Computed values

Q: What does PBE give for a (10-10) film of Nb2C (about 8 Å thick, with Ti for the outermost Nb)?
A: The mean nearest-neighbour distance is 2.134 Å, the vertical height h between the lowest and highest atoms is 6.656 Å and the dNN between a substituted site and the rest of the film is 2.067 Å.